First-principles data

According to transition-state theory on ωB97M-V//PBE0-D3(BJ), the gas-phase reaction Ir(EtCp)(cod) + HF → IrF(cod) + EtCpH (cod: 1,5-cyclooctadiene) (remark: not checked against measurements; the saddle lies below the separated products; the barrier from the reactants' complex may be much higher) has a log10 of the rate per molecule in s⁻¹ under 100 Pa of the co-reactant (200 °C) of -11.1, a log10 of the rate per molecule in s⁻¹ under 100 Pa of the co-reactant (300 °C) of -7.4 and a log10 of the rate per molecule in s⁻¹ under 100 Pa of the co-reactant (400 °C) of -5.9.
At the transition-state theory on ωB97M-V//PBE0-D3(BJ) level, the gas-phase reaction Te(OiPr)2 + NH3 → Te(NH2)(OiPr) + iPrOH (remark: not checked against measurements; the barrier from the reactants' complex may be much higher) shows a log10 of the rate per molecule in s⁻¹ under 100 Pa of the co-reactant (200 °C) of -7.0, a log10 of the rate per molecule in s⁻¹ under 100 Pa of the co-reactant (300 °C) of -5.4 and a log10 of the rate per molecule in s⁻¹ under 100 Pa of the co-reactant (400 °C) of -4.3.
At the transition-state theory on r2SCAN-D4//PBE0-D3(BJ) level, the gas-phase reaction Ge(dmap)2 + H2O → Ge(OH)(dmap) + Hdmap (dmap: 1-dimethylamino-2-propoxo) (remark: not checked against measurements; the barrier from the reactants' complex may be much higher) shows a log10 of the rate per molecule in s⁻¹ under 100 Pa of the co-reactant (200 °C) of -2.9, a log10 of the rate per molecule in s⁻¹ under 100 Pa of the co-reactant (300 °C) of -2.1 and a log10 of the rate per molecule in s⁻¹ under 100 Pa of the co-reactant (400 °C) of -1.5.
At the transition-state theory on ωB97M-V//PBE0-D3(BJ) level, the gas-phase reaction Ga(OEt)3 + NH3 → Ga(NH2)(OEt)2 + EtOH (remark: not checked against measurements; the saddle lies below the separated products; the reactants first form a complex; the barrier from the reactants' complex may be much higher) shows a log10 of the rate per molecule in s⁻¹ under 100 Pa of the co-reactant (200 °C) of 4.7, a log10 of the rate per molecule in s⁻¹ under 100 Pa of the co-reactant (300 °C) of 4.3 and a log10 of the rate per molecule in s⁻¹ under 100 Pa of the co-reactant (400 °C) of 4.1.
At the transition-state theory on r2SCAN-D4//ωB97M-V level, the gas-phase reaction Y(iPr-fmd)3 + H2O → Y(OH)(iPr-fmd)2 + HiPr-fmd (iPr-fmd: N,N'-diisopropylformamidinato) (remark: not checked against measurements; the saddle lies below the separated products; the reactants first form a complex; the barrier from the reactants' complex may be much higher) shows a log10 of the rate per molecule in s⁻¹ under 100 Pa of the co-reactant (400 °C) of 6.7.
At the transition-state theory on ωB97M-V//PBE0-D3(BJ) level, the gas-phase reaction SiMe2(NMe2)2 + H2O → SiMe2(NMe2)(OH) + HNMe2 (remark: not checked against measurements; the barrier from the reactants' complex may be much higher) shows a log10 of the rate per molecule in s⁻¹ under 100 Pa of the co-reactant (200 °C) of -7.6, a log10 of the rate per molecule in s⁻¹ under 100 Pa of the co-reactant (300 °C) of -5.9 and a log10 of the rate per molecule in s⁻¹ under 100 Pa of the co-reactant (400 °C) of -4.7.
At the transition-state theory on ωB97M(2)//PBE0-D3(BJ) level, the gas-phase reaction Sn(OiPr)4 + H2O → Sn(OH)(OiPr)3 + iPrOH (remark: not checked against measurements; the saddle lies below the separated products; the reactants first form a complex; the barrier from the reactants' complex may be much higher) shows a log10 of the rate per molecule in s⁻¹ under 100 Pa of the co-reactant (200 °C) of 3.3, a log10 of the rate per molecule in s⁻¹ under 100 Pa of the co-reactant (300 °C) of 3.2 and a log10 of the rate per molecule in s⁻¹ under 100 Pa of the co-reactant (400 °C) of 3.2.
At the transition-state theory on PBE0-D3(BJ) level, the gas-phase reaction ZrCp2Cl2 + H2O → ZrCp2Cl(OH) + HCl (remark: not checked against measurements; the saddle lies below the separated products; the barrier from the reactants' complex may be much higher) shows a log10 of the rate per molecule in s⁻¹ under 100 Pa of the co-reactant (200 °C) of -0.7, a log10 of the rate per molecule in s⁻¹ under 100 Pa of the co-reactant (300 °C) of -0.3 and a log10 of the rate per molecule in s⁻¹ under 100 Pa of the co-reactant (400 °C) of 0.1.
At the transition-state theory on ωB97M(2)//ωB97M-V level, the gas-phase reaction In(NMe2)3 + H2S → In(NMe2)2(SH) + HNMe2 (remark: not checked against measurements; the reactants first form a complex; the barrier from the reactants' complex may be much higher) shows a log10 of the rate per molecule in s⁻¹ under 100 Pa of the co-reactant (200 °C) of 4.7, a log10 of the rate per molecule in s⁻¹ under 100 Pa of the co-reactant (300 °C) of 4.2 and a log10 of the rate per molecule in s⁻¹ under 100 Pa of the co-reactant (400 °C) of 4.0.
At the transition-state theory on CCSD(T)//PBE0-D3(BJ) level, the gas-phase reaction PH2(tBu) + NH3 → PH(tBu)(NH2) + H2 (remark: not checked against measurements; the barrier from the reactants' complex may be much higher) shows a log10 of the rate per molecule in s⁻¹ under 100 Pa of the co-reactant (200 °C) of -26.5, a log10 of the rate per molecule in s⁻¹ under 100 Pa of the co-reactant (300 °C) of -21.5 and a log10 of the rate per molecule in s⁻¹ under 100 Pa of the co-reactant (400 °C) of -18.0.
According to transition-state theory on PBE0-D3(BJ), the gas-phase reaction AsEt3 + HF → AsEt2F + C2H6 (remark: not checked against measurements; the barrier from the reactants' complex may be much higher) has a log10 of the rate per molecule in s⁻¹ under 100 Pa of the co-reactant (200 °C) of -18.3, a log10 of the rate per molecule in s⁻¹ under 100 Pa of the co-reactant (300 °C) of -14.6 and a log10 of the rate per molecule in s⁻¹ under 100 Pa of the co-reactant (400 °C) of -11.9.
At the transition-state theory on ωB97M(2)//PBE0-D3(BJ) level, the gas-phase reaction Ir(iPr-amd)(C2H4)2 + NH3 → Ir(NH2)(C2H4)2 + HiPr-amd (iPr-amd: N,N'-diisopropylacetamidinato) (remark: not checked against measurements; the saddle lies below the separated products; the barrier from the reactants' complex may be much higher) shows a log10 of the rate per molecule in s⁻¹ under 100 Pa of the co-reactant (200 °C) of -7.0, a log10 of the rate per molecule in s⁻¹ under 100 Pa of the co-reactant (300 °C) of -4.1 and a log10 of the rate per molecule in s⁻¹ under 100 Pa of the co-reactant (400 °C) of -2.0.
At the transition-state theory on ωB97M-V//PBE0-D3(BJ) level, the gas-phase reaction P(NEtMe)3 + H2O → P(NEtMe)2(OH) + HNEtMe (remark: not checked against measurements; the barrier from the reactants' complex may be much higher) shows a log10 of the rate per molecule in s⁻¹ under 100 Pa of the co-reactant (200 °C) of -13.0, a log10 of the rate per molecule in s⁻¹ under 100 Pa of the co-reactant (300 °C) of -10.4 and a log10 of the rate per molecule in s⁻¹ under 100 Pa of the co-reactant (400 °C) of -8.6.
At the transition-state theory on ωB97M(2)//PBE0-D3(BJ) level, the gas-phase reaction CdMe2 + H2O → CdMe(OH) + CH4 (remark: not checked against measurements; the barrier from the reactants' complex may be much higher) shows a log10 of the rate per molecule in s⁻¹ under 100 Pa of the co-reactant (200 °C) of -5.8, a log10 of the rate per molecule in s⁻¹ under 100 Pa of the co-reactant (300 °C) of -4.0 and a log10 of the rate per molecule in s⁻¹ under 100 Pa of the co-reactant (400 °C) of -2.8.
According to transition-state theory on ωB97M-V//PBE0-D3(BJ), the gas-phase reaction Mo(OiPr)6 + H2O → Mo(OH)(OiPr)5 + iPrOH (remark: not checked against measurements; the barrier from the reactants' complex may be much higher) has a log10 of the rate per molecule in s⁻¹ under 100 Pa of the co-reactant (200 °C) of -6.9, a log10 of the rate per molecule in s⁻¹ under 100 Pa of the co-reactant (300 °C) of -5.6 and a log10 of the rate per molecule in s⁻¹ under 100 Pa of the co-reactant (400 °C) of -4.6.
According to transition-state theory on CCSD(T)//PBE0-D3(BJ), the gas-phase reaction Sn(Me-amd)2 + H2O → Sn(OH)(Me-amd) + HMe-amd (Me-amd: N,N'-dimethylacetamidinato) (remark: not checked against measurements; the saddle lies below the separated products; the reactants first form a complex; the barrier from the reactants' complex may be much higher) has a log10 of the rate per molecule in s⁻¹ under 100 Pa of the co-reactant (200 °C) of 3.0, a log10 of the rate per molecule in s⁻¹ under 100 Pa of the co-reactant (300 °C) of 2.7 and a log10 of the rate per molecule in s⁻¹ under 100 Pa of the co-reactant (400 °C) of 2.6.